| crystal | symmetry | case | method | remark | result |
|---|---|---|---|---|---|
| GaRu4Y4 | C2/m | - | DFT (r2SCAN) | - | density 7.175 g/cm^3; mean distance to the closest neighbouring atom 2.655 angstrom; a 10.21 angstrom; unit cell dimension b 4.306 angstrom; c 9.260 angstrom; angle β between the conventional lattice vectors a and c 109.4 deg |
| FeBa3N3 | P63/m | B replacing N, sublattice concentration 1/12 | DFT-PBEsol | - | substitution energy E_sub 2.55 eV |
| CoAuSn4 | - | (10-10) film, about 8 Å thick ({211} on the underlying cubic axes), with In for the outermost Sn | DFT (LDA) | doubtful: a label or description may not fit the structure that was computed | E_vac − E_F 4.35 eV |
| Sn2IrRhCa | P4/nmm | - | DFT-PBEsol | without LO-TO splitting | ω_max(Γ) 225 cm-1 |
| NbMnCdZnO6 | P1 | - | MACE-MPA-0 (machine-learned potential) | - | cell volume per atom 11.9 A^3/atom |
| AgSbO3 | C2/m | neutral Ag-on-Sb antisite, 30-atom cell | DFT (r2SCAN) | - | avg. 1NN radial relaxation around the defect (+ outward, − inward) 0.049 angstrom; maximum atomic displacement in the host lattice 0.116 angstrom |
| Hg4Pd3Zr | I4/mmm | - | hybrid DFT (HSE06) | doubtful: it includes the strain energy of another functional's geometry | mixing energy relative to ZrHg and PdHg in the P4/mmm structure 139.3 meV/atom |
| AuSb2F12 | P-1 | neutral F vacancy defect (site 6 of 6), 30-atom simulation cell, with respect to the elemental phases | r2SCAN+D3(BJ) | doubtful: it includes the strain energy of another functional's geometry | E_f 2.78 eV |